C1 Sb1 Ta6 (R$\bar{3}$) was studied in optB88-vdW, where its density of states N(E) averaged over approximately E$_F$ ± 0.2 eV equals 0.743 states/eV per atom.
Pt2 S3 Se3 Ta1 (P3m1) (-2.4% uniaxial strain along [1-100]) was studied in HSE06+D3(BJ), where its density of states N(E) averaged over approximately E$_F$ ± 0.2 eV equals 0.187 states/eV per atom, its energy difference ΔE with respect to the unstrained lattice equals 4.753 meV/atom and its uniaxial stress σ (positive in tension) equals -3.430 GPa.
Within HSE06, Ag1 Al2 Y1 Zn1 (I4mm) is found to have a lowest Γ-point phonon frequency excluding acoustic modes (imaginary reported as negative) of 96.68 cm⁻¹.
Within r2SCAN, In2S3 (C2/m) is found to have an average of the 6 shortest interatomic distances from the In site of 2.648 Å.
Within r2SCAN, TiVC (I-42d) is found to have an a-axis lattice constant of 6.899 Å, a cell length c of 6.049 Å, a ρ of 5.114 g/cm3 and an average nearest-neighbor distance of 2.037 Å.
ordered ZnSnP$_{0.5}$As$_{1.5}$ (C2) was studied in r2SCAN, where its formation enthalpy equals -0.3 eV/atom.
Within LDA, zinc-blende AlP (F$\bar{4}$3m) (+3.6% uniaxial strain along [111], other dimensions held) is found to have an energy difference ΔE with respect to the unstrained lattice of 13.47 meV/atom and a uniaxial stress σ (positive in tension) of 5.859 GPa.
Within AK13, SnSi4C5 (P3m1) is found to have a calculated lowest direct band-gap energy E$_{dir}$ of 2.858 eV.
ordered InP$_{0.75}$Sb$_{0.25}$ (I$\bar{4}$2m) was studied in GFN1-xTB (tight binding), where its elastic stiffness coefficient c$_{44}$ equals 21.87 GPa, its Poisson's ratio (Voigt–Reuss–Hill average) equals 0.372, its Vickers hardness predicted by an empirical model equals 2.666 GPa, its longitudinal sound speed in the polycrystalline material equals 4.172 km s⁻¹, its polycrystalline transverse sound velocity equals 1.884 km s⁻¹ and its Debye temperature from elastic wave velocities equals 208.0 K.
Se1 V1 (P6$_3$/mmc) was studied in r2SCAN (remark: not the ground state), where its a-axis lattice constant equals 3.791 Å, its cell length c equals 6.197 Å, its ρ equals 5.594 g/cm3, its average nearest-neighbor distance equals 2.682 Å, its shortest V–neighbor distance in the first coordination shell equals 2.682 Å and its d$_{max}$ from V to its first coordination shell equals 3.098 Å. In experiments on Se1 V1 (P63/mmc), a = 3.58, c = 5.98 Å (NiAs type).
YSbOS2 (P4/nmm) was studied in rVV10 (remark: without LO-TO splitting), where its highest optical phonon frequency at Γ equals 515 cm⁻¹.
Nb2 O7 Sn2 (C2/m) was studied in PBEsol, where its orientationally averaged electronic relative permittivity ε$_r$,∞ equals 6.739 and its n$_{avg}$ (long-wavelength limit, mean over directions) equals 2.596.
Within GW (G₀W₀@HSE06), Cu1 Na2 S4 Ta1 (I$\bar{4}$2m) is found to have a calculated band gap of 2.5 eV.
Mo1 Ru1 Ta1 Ti1 (P4mm) was studied in HSE06, where its density of states N(E) averaged over approximately E$_F$ ± 0.2 eV equals 0.586 states/eV per atom and its mean Fermi velocity ⟨v$_F$⟩ equals 4.618 10⁵ m/s.
ordered Cd$_{0.25}$Zn$_{0.75}$S (Amm2) was studied in r2SCAN+D3(BJ) (remark: doubtful: it includes the strain energy of another functional's geometry), where its formation enthalpy equals -1.0 eV/atom.
Ca4 Sn1 Te5 (I4/mmm) was studied in r2SCAN+SOC (remark: doubtful: it includes the strain energy of another functional's geometry), where its formation enthalpy equals -1.6 eV/atom.
In3 Ti4 (P6/mmm) was studied in PBEsol, where its elastic stiffness coefficient c$_{33}$ equals 211.4 GPa, its elastic stiffness coefficient c$_{44}$ equals 72.81 GPa, its Poisson's ratio (Voigt–Reuss–Hill average) equals 0.222, its longitudinal sound speed in the polycrystalline material equals 5.493 km s⁻¹, its polycrystalline transverse sound velocity equals 3.284 km s⁻¹ and its Debye temperature from elastic wave velocities equals 408.7 K.
SnCd4Se4Te (R3m) (on the lattice of SnGe4Se4Te) was studied in r2SCAN, where its density of states N(E) averaged over approximately E$_F$ ± 0.2 eV equals 0.130 states/eV per atom.
Au2 Mg1 Ta1 (I4/mmm) (on the lattice of MgTaIr2) was studied in PBEsol, where its room-temperature resistivity equals 22 μΩ-cm.
ordered MgS$_{0.6}$Se$_{0.4}$ (Cm) was studied in r2SCAN, where its lowest Γ-point phonon frequency excluding acoustic modes (imaginary reported as negative) equals 70.15 cm⁻¹, its orientationally averaged electronic relative permittivity ε$_r$,∞ equals 3.969 and its n$_{avg}$ (long-wavelength limit, mean over directions) equals 1.992.
Bi1 Ga1 Se1 Te2 (R$\bar{3}$m) was studied in r2SCAN+rVV10 (remark: without LO-TO splitting), where its highest optical phonon frequency at Γ equals 190 cm⁻¹.
Within MN12-SX, ferroelectric LiNbO$_3$ (R3c) is found to have a calculated band gap of 5.4 eV. Experiment gives LiNbO3 (R3c) a band gap of 4.0 eV (approximate).
Bi2 Br1 S4 Tm1 (P4/mmm) was studied in PBEsol, where its cell volume per atom equals 25 Å3/atom.
Mo3 Ta1 Ti2 (Pm) was studied in rVV10, where its density of states N(E) averaged over approximately E$_F$ ± 0.4 eV equals 0.931 states/eV per atom.